First-principles data

With r2SCAN-D4/SMD//B3LYP-D4, we obtain for the reaction H2O2 + GeH(SiH3)3 → H2O + GeH(SiH3)2(OSiH3) in aqueous solution (undissociated molecules at 1 mol/L in pure water, no explicit solvent) (remark: checked against only a few measurements) a Gibbs energy of reaction at 25 °C of -400.3 kJ/mol. With ωB97X-D3(BJ), we obtain for gaseous RhH2F⁻ (doublet, anion of: fluorodihydridorhodium) a zero-point energy of 0.365 eV. With RPBE//rev-vdW-DF2, we obtain for Al(CH3)3 adsorbed on Al-terminated θ-CuAl2(001) precovered with 2.2 acac per nm² (1.83 nm² cell, acac: acetylacetonate) (remark: the same calculation in rev-vdW-DF2 missed its lab check on clean surfaces; the layer has a lower arrangement that the search missed; the clean surface's cell may differ in width; it binds differently on the clean surface) a change in adsorption energy from the clean surface (positive if weaker) of 0.53 eV. Calculations on an O atom (of a hydroxyl; neighbours Zn at 2.05 Å (which has 4 O), In at 2.22 Å (5 O), In at 2.25 Å (6 O); H at 0.966 Å; 0.97 Å from the defect) at interstitial H (charge +1; as a hydroxyl; nearest metals Zn at 2.5 Å, In at 2.8 Å, In at 2.8 Å, Ga at 3.0 Å and In at 3.1 Å) in a-InGaZnO4 cooled at a rate of 270 × 10¹² K/s with r2SCAN ΔSCF (remark: a learned potential made the glass; without the cell's charged background, about 0.2 eV higher per unit of positive charge) yield a core-level O 1s binding-energy shift (relative to its element's mean in the defect-free film) of 1.81 eV. Calculations on a ruthenium-for-hafnium substitution (RuHf) in baddeleyite-type hafnium dioxide (charge -3, spin 1/2, about C1 symmetry, nucleus: O with 3 Hf at 2.04 to 2.13 Å, 3.14 Å from the atom with the most spin) with r2SCAN on HSE06 geometries (remark: this charge is never the stable one; the sign means little, as η is near 1) yield a quadrupole coupling eQVzz/h of ¹⁷O of 0.71 MHz. With dielectric-dependent r2SCAN hybrid on r2SCAN geometries, we obtain for Bi dopant on the Ge lattice site at the Shockley partial with 30° between its line and Burgers vector in germanium (Ge) (Fd-3m) (Burgers vector 1/6⟨112⟩, line along ⟨110⟩, glide plane (111), core structure: glide set, with its core atoms paired along the line, one defect per 16.1 Å of line) (remark: the same calculation in r2SCAN missed its lab check in Si; an electronic state is unsure) a binding energy to the dislocation (positive if they attract, charge +1) of 0.29 eV. With RPBE, we obtain for the coincidence interface of Cu(111) with N-terminated TiN(111) (matched at 4:3 surface cells, rotated by 30°, TiN strained by -2.4% and -2.4%) (remark: not checked against measurements; an idealized interface) a work of cleaving inside the Cu, leaving its interfacial layer attached of 2.55 J/m². With HSE06-D3(BJ)//r2SCAN+rVV10, we obtain for the reaction PH3(g) → PH2* + H* (dissociative adsorption; PH2 goes to the Ga atom and H to the As atom) at two bonded surface atoms (bare Ga and bare As) on clean (110) face of In0.5Ga0.5As (1.46 nm² cell) (remark: not checked against measurements; one random arrangement of the alloy) an adsorption energy before reaction (negative if bound) of -0.90 eV and a reaction energy (from the separated reactants to the product) of -0.66 eV. With transition-state theory on r2SCAN+rVV10 (no better than guessing on published processes), we obtain for the initial uptake of (cyclopentadienyl)indium after the inhibitor (dimethylamino)trimethylsilane (100 Pa; a full layer wherever it stays) on bare TiN(100) versus amorphous SiO2 with 4.1 OH per nm² (precursor at 10 Pa) (remark: this method missed its lab check on sticking probabilities; first steps on ideal surfaces, not a film's selectivity; one patch of a glass that a learned potential made; the limits are for a further step that takes 1 s or no time; the reference surface relaxed to a lower form; the slab has a lower form; this approach missed its lab check on selectivity; uptake on SiO2 may be too high; uptake on TiN(100) may be too low) a lower limit of log10 of the uptake rate on TiN(100) over that on SiO2 (150 °C) of 13.9, a lower limit of log10 of the uptake rate on TiN(100) over that on SiO2 (250 °C) of 8.8, a upper limit of log10 of the uptake rate on TiN(100) over that on SiO2 (150 °C) of 15.6 and a upper limit of log10 of the uptake rate on TiN(100) over that on SiO2 (250 °C) of 12.7. With PBEsol (partly with r2SCAN force constants) + T-matrix and Boltzmann transport, we obtain for a phosphorus-for-oxygen substitution (PO) in bixbyite indium sesquioxide (charge +1, P relaxed off the site, no free-carrier scattering, 1e20 defects/cm³) (remark: the same calculation in r2SCAN missed its lab check on dopants that give free carriers) a mean phonon-defect scattering rate from the mass change alone (0.5 THz) of 0.00029 ns⁻¹, a mean phonon-defect scattering rate from the mass change alone (1 THz) of 0.0044 ns⁻¹, a mean phonon-defect scattering rate from the mass change alone (1.5 THz) of 0.022 ns⁻¹, a mean phonon-defect scattering rate from the mass change alone (2 THz) of 0.073 ns⁻¹, a mean phonon-defect scattering rate from the mass change alone (3 THz) of 0.25 ns⁻¹ and a mean phonon-defect scattering rate from the mass change alone (4 THz) of 0.33 ns⁻¹. Calculations on the reaction C2H2* → 2 CH* on Ni/Si-terminated NiSi(010) (axes b < a < c) with harmonic transition-state theory on r2SCAN+rVV10//rev-vdW-DF2 (remark: the same calculation in rev-vdW-DF2 missed its lab check on barriers; the barrier may be too low, as DFT didn't follow the whole path) yield a log10 of the forward rate constant in s⁻¹ (200 °C) of 0.6, a log10 of the forward rate constant in s⁻¹ (300 °C) of 2.8, a log10 of the forward rate constant in s⁻¹ (400 °C) of 4.3, a log10 of the backward rate constant in s⁻¹ (300 °C, per site at unit coverages) of 1.2 and a log10 of the reaction probability per collision from the gas (300 °C) of 0.0. With ωB97M-V//ωB97X-D3(BJ), we obtain for the gas-phase dissociation Mo(allyl)(CO)2⁺ → Mo(CO)2⁺ + allyl (remark: not checked against measurements; far from the other functionals) a dissociation energy at 0 K of 3.01 eV.